Calculated properties

At the r2SCAN meta-GGA level, Nb2TiC3 (space group C2/m) shows a modulus of elasticity in shear of 212 GPa and a Young's modulus E of 514 GPa.
At the r2SCAN meta-GGA level, InZr3N2 (space group P63/mmc) shows a modulus of elasticity in shear of 103 GPa and a Young's modulus E of 257 GPa.